First-principles data

Nb$_4$InTe$_4$Se$_4$ (001) [F-43m], 11.0 Å thick by r2SCAN -> surface energy γ 0.20 J/m^2
scandium aluminum indium telluride (Sc$_2$AlIn$_3$Te$_8$) [C2/m] by r2SCAN -> ρ$_{calc}$ 5.362 g/cc, average nearest-neighbor distance ⟨d$_{NN}$⟩ 2.872 Å, unit-cell parameter a 14.93 Å, unit-cell edge length b 8.627 Å, unit-cell edge length c 8.585 Å, β (conventional cell) 123.9 degrees
rubidium zinc phosphide (RbZnP) [P-6m2] by LDA (remark: doubtful: it includes the strain energy of another functional's geometry) -> ΔH$_f$ -0.43 eV/atom
PtCuAl4 [C2/m], (001) surface, 7.0 Å film by r2SCAN -> mean density of states in a window of roughly ±0.2 eV centred on E$_F$ 0.403 states/eV per atom
NbS [P3m1], F substituting for S, 1 in 18 by GFN1-xTB (tight binding) (remark: doubtful: it relaxed to a cell whose proportions differ from the given one's by over 8%) -> mean density of states in a window of roughly ±0.4 eV centred on E$_F$ 1.577 states/eV per atom
intermetallic Y$_3$AgCu$_2$ [P4/mmm] by MACE-MPA-0 (machine-learned potential) -> elastic constant C$_{44}$ 36.85 GPa, ν$_H$ 0.291, longitudinal sound velocity v$_l$ (polycrystalline) 4.245 km s⁻¹, transverse sound velocity v$_t$ of the polycrystalline aggregate 2.306 km s⁻¹, elastic Debye temperature θ$_D$ 271.9 K
La2NiRuO6 [P21/c], Fe-on-Ni substitution, substitution level 1/4 by PBEsol -> mean density of states in a window of roughly ±0.4 eV centred on E$_F$ 0.444 states/eV per atom, spin polarisation near the Fermi level -59.89 %, net μ$_{spin}$ per cell 18 μ_B, maximum atom-resolved spin moment 3.601 μ_B
Co4NiAl5 [P4/mmm], (110) surface, 8.0 Å film by SG4 -> mean density of states in a window of roughly ±0.2 eV centred on E$_F$ 0.644 states/eV per atom
CaPd4In2, (100) film, about 8 Å thick (on the ordered crystal's own axes), with Ga for the outermost In by HISS (remark: doubtful) -> mean density of states in a window of roughly ±0.2 eV centred on E$_F$ 0.359 states/eV per atom
Sr$_2$Ag$_2$NiO$_2$Se$_2$ (100) [I4/mmm], 4.0 Å thick by PBEsol+SOC -> total magnetic moment per atom 0.17 μB per atom
Sr2La2CoTe2O12 [R-3] by PBEsol (remark: doubtful: two programs disagree under PBEsol) -> maximum atom-resolved spin moment 2.495 μ_B
intermetallic Sr$_2$Pt$_3$Ga$_4$Sn [P-4m2], Ca substituting for Sr ($\mathrm{Ca_{Sr}}$), 1 out of 8 by SCAN+rVV10 -> mean density of states in a window of roughly ±0.4 eV centred on E$_F$ 0.440 states/eV per atom
magnesium acetylide [P4$_2$/mnm], Bi substituting for Mg ($\mathrm{Bi_{Mg}}$), 1 out of 16 by r2SCAN-L -> calculated widest DOS gap near the Fermi level E$_F$ 2.100 eV, calculated energy gap between occupied and unoccupied states 0.000 eV
ordered GeSe$_{0.5}$Te$_{0.5}$ (11-20) [R3m], 8.2 Å thick by vdW-DF3-opt2 -> electron affinity χ 4.31 eV
Ir8Al7Co [I4/mmm], close pair by r2SCAN -> minimum distance between the two cobalt atoms 2.965 Å
intermetallic SrRh$_2$Sn$_2$ (100) [I4/mmm], 8.8 Å thick by rev-vdW-DF2 -> mean density of states in a window of roughly ±0.2 eV centred on E$_F$ 0.530 states/eV per atom